DFT results

Rb10MnGa3Al6O20(OH)4 in P1 was studied in r2SCAN+rVV10, where its atomic volume equals 14.9 Å^3/atom.
MgTaO3 in Pbcn (no spin) was studied in r²SCAN, where its atomic volume equals 11.0 Å^3/atom.
NiTi₂Te₅ in Cmcm was studied in r2SCAN+rVV10, where its atomic volume equals 26.6 Å^3/atom.
Within r²SCAN, GeRu2O5 in I41/amd is found to have an atomic volume of 12.2 Å^3/atom.
Within r²SCAN, YNb₃C₃ in P-3m1 is found to have an atomic volume of 13.8 Å^3/atom.
Ir₂MnSn in I-4m2 was studied in r²SCAN, where its atomic volume equals 15.5 Å^3/atom.
Within r2SCAN+rVV10, AlBSF₄ in P2₁/c is found to have an atomic volume of 12.1 Å^3/atom.
HfFeP in Pnma (NM calculation) was studied in r²SCAN, where its atomic volume equals 13.4 Å^3/atom.